First-principles data

CsY(SeO₄)₂ (space group P3̄, #147) / r²SCAN / electron effective mass m* 0.65 m_0
C₁₆H₁₂O₅ (space group P1̄, #2) / r2SCAN+rVV10 / electron effective mass m* 3.10 m_0